At the HSE06+D3(BJ) level, Se-site Te in monoclinic HfS<sub>6</sub>Se<sub>2</sub>Zr<sub>3</sub> (space group P2/m) (12.5% Te) shows a computed widest gap near the Fermi level of 0.812 eV and a computed gap between filled and empty levels of 0.812 eV.